RuCo (Cmmm) by PBE (remark: doubtful: it includes the strain energy of another functional's geometry) → E_f 0.41 eV/atom
cubic lead lanthanum niobium oxide (Pb2LaNbO6) (Fm-3m) by PBEsol → E_f -2.13 eV/atom